| Formula | Symmetry | System | Method | Remark | Result |
|---|---|---|---|---|---|
| gaseous GeF(dmamp)⁺ | - | doublet, cation of: (1-dimethylamino-2-methyl-2-propoxo)fluorogermanium | ωB97X-D3(BJ) | - | Ge–F interatomic distance 1.719 Å; Ge–O interatomic distance 1.753 Å; Ge–N interatomic distance 2.027 Å; bond angle ∠(F–Ge–N) 104 °; bond angle ∠(F–Ge–O) 111 °; bond angle ∠(N–Ge–O) 92 ° |
| HF + bare diamond(100)-(2×1) symmetric-dimer system | - | 0.99 intact molecules per nm² | r2SCAN+rVV10 | a lower magnetic state wasn't used | total Bader charge summed over the adsorbate atoms, net of nuclear charge -0.04 e; adsorbate-induced shift of the vacuum level 0.27 eV |
| reaction Ru(acac)3* → Ru(acac)2* + acac* on Ru(0001) precovered with 3.8 NH per nm² | - | 1.59 nm² cell, acac: acetylacetonate | harmonic transition-state theory on r2SCAN+rVV10//rev-vdW-DF2 | the same calculation in rev-vdW-DF2 missed its lab check on clean surfaces' barriers; the barrier may be too high, as the path starts above the reactants' lowest state; any barrier to entering the layer is left out; DFT didn't follow the whole path; may be too fast, as any rise to the separated fragments isn't counted | log₁₀ of the reaction probability per gas-surface collision at 300 °C, without blocking by the layer 0.0 |
| 4H-SiC (112̄0) surface with the remaining sites H-covered | - | reaction PH2* → PH* + H* (decomposition of an adsorbed fragment; the group's H moves to a surface C atom that is bonded to its site) at two bonded surface atoms (Si-PH2 and bare C), periodic surface cell, 1.07 nm² | rev-vdW-DF2//r2SCAN+rVV10 | not checked against measurements | energy of reaction -0.82 eV |
| polar orthorhombic (Pca21) HfO2 with Sc on 6.25% of the cation sites and Nb on 6.25% of the cation sites | - | stress-free, one quasi-random Hf28Sc2Nb2O64 cell | r2SCAN+rVV10 | - | mean Born charge of scandium 4.02 e; mean Born charge of hafnium 5.23 e; mean Born charge of niobium 6.16 e; mean Born charge of oxygen -2.61 e |
| free-standing (100) slab of tetragonal (P42/nmc) ZrO₂ with 12 cation layers | - | bare slab, Miller indices for a 3.6 × 3.6 × 5.2 Å cell | r2SCAN+rVV10 | not checked against measurements | mean nearest-neighbor cation–anion distance in cation layer 1 from the surface (two-face average) 2.115 Å; mean nearest-neighbor cation–anion distance in cation layer 2 from the surface (two-face average) 2.146 Å; mean nearest-neighbor cation–anion distance in cation layer 3 from the surface (two-face average) 2.118 Å; mean nearest-neighbor cation–anion distance in cation layer 4 from the surface (two-face average) 2.149 Å; mean nearest-neighbor cation–anion distance in cation layer 5 from the surface (two-face average) 2.138 Å; mean nearest-neighbor cation–anion distance in cation layer 6 from the surface (two-face average) 2.150 Å |
| monoclinic HfO₂ | P2₁/c, No. 14 | Co at the Hf position, total magnetic moment 2 μB for q = +1 and 3 μB for q = 0, metastable configuration at q = 0 | HSE06 | the same atoms are lower as another defect; the spin is unsure; a lower electronic state was found; the host also self-traps holes; such energies were too low in their lab check | vertical optical transition energy for hole ionization at q = +1 1.92 eV |
| Ga3≡N• dangling bond near the Al2SiO5/GaN(0001) interface | - | 1.2 Å inside GaN from interface 2, Al2SiO5/GaN on the (000-1) N face | TASK | one site in one model; the same calculation in HSE06 failed its lab check on Si and SiC | (0/-1) charge transition level above the VBM of GaN 0.84 eV |
| zinc-blende InAs | F4̄3m, No. 216 | Zr at the In position, q = +1, defect density 1×10²⁰ cm⁻³, without phonon-carrier scattering | r2SCAN + T-matrix and Boltzmann transport | this method missed its lab check on dopants that give free carriers; the defect's scattering is probably a little low; the host's gap nearly or wholly closes in this functional | lattice thermal conductivity reduction at 300 K 36 %; additional thermal resistivity at 300 K 23 m K/kW |
| gaseous WCpH2 | - | name: (cyclopentadienyl)dihydridotungsten | B2GP-PLYP-D3(BJ)//ωB97X-D3(BJ) | not checked against measurements; a ground state's spin is unsure | ionization energy without geometry relaxation 7.35 eV; adiabatic ionization potential 6.69 eV; vertical electron affinity (VEA) 0.93 eV; electron affinity (adiabatic) 0.93 eV |
| a-Al₂O₃ with a surface OH coverage of 7.2 per nm² | - | MoO2Br2 adsorbed on a full inhibitor layer of aniline (bound by aniline + OH* → C6H6N* + H2O; 4.5 per nm²), 10 Pa gas pressure, 1.11 nm² cell | transition-state theory on rev-vdW-DF2//r2SCAN+rVV10 | not checked against measurements; one patch of a glass that a learned potential made; the slab has a lower form; with estimated vibrations | log10(equilibrium coverage) of the molecularly adsorbed species at 400 °C, as a fraction of sites and with reactions neglected -12.0 |
| atomic O on Mo(110) | - | - | optB88-vdW//rev-vdW-DF2 | the same calculation in rev-vdW-DF2 missed its lab check | reaction energy of formation from gaseous H₂O and gaseous H₂ -1.91 eV |
| insertion reaction AlF₃ + SiH₂ → Al(SiH₂F)F₂ in the gas phase | - | - | CCSD(T)//ωB97X-D3(BJ) | - | ΔH of reaction at 298 K -168.1 kJ/mol |
| O vacancy occupied by two H in amorphous In-Ga oxide with In:Ga = 1:1 | - | mean over sites, EF = Ec, versus ½O₂ and ½H₂ | HISS | a learned potential made the glass; not checked against measurements | E_form, charge state +2 4.03 eV; E_form, charge state 0 4.23 eV |
| cleavage of Pt(CH₂CHCH₂)(CH₂CHCH)* into Pt(CH₂CHCH₂)* and CH₂CHCH* on PtSi(011) terminated by Si (axis convention b < a < c) | - | - | optB88-vdW//rev-vdW-DF2 | this method puts whole depositions too far uphill | ΔE_rxn (species adsorbed separately) -0.20 eV |
| H_i near the a-Al₂O₃/a-SiO₂ interface | - | depth of 2.5 Å in amorphous Al₂O₃ from interface 2, 1 O neighbor(s) in charge state +1, 2 Al neighbor(s) in charge state -1 | TASK | one site in one model; its depth differs with its charge; the same calculation in HSE06 missed its lab check | spacing of the (q/q−1) and (q+1/q) charge transition levels, U_eff = ε(q/q−1) − ε(q+1/q), at q = 0 -3.62 eV |